| crystal | space group | functional | volume [Å³/atom] |
|---|---|---|---|
| aluminium diboride | P6/mmm, #191 | AM05 | 8.4 |
| HfNi4Ag | F-43m | r2SCAN | 12.8 |